Simulation summary

Mn3(AsO4)(OH)4 in Pnma | r²SCAN+U | magnetic moment 0.00 μ_B/atom
YSi5 in P-1 | r2SCAN | magnetic moment 0.00 μ_B/atom